a-SiO2 slab with 4.1 surface OH per nm², tetrakis(dimethylamido)molybdenum adsorbed on a full inhibitor layer of (dimethylamino)trimethylsilane (bound by SiMe3(NMe2) + H* → SiC3H9* + C2H7N; 2.8 per nm²), less one molecule per cell,, 1.45 nm² of surface per supercell / transition-state theory on optB88-vdW//r2SCAN+rVV10 (remark: not checked against measurements; one patch of a glass that a learned potential made; the slab has a lower form; with estimated vibrations) / Arrhenius activation energy for molecular desorption (250 °C): 0.84 eV / log10 of the rate coefficient for molecular desorption in s⁻¹ at 150 °C: 8.6 / log10 of the rate coefficient for molecular desorption in s⁻¹ at 250 °C: 10.5 / log10 of the rate coefficient for molecular desorption in s⁻¹ at 350 °C: 11.8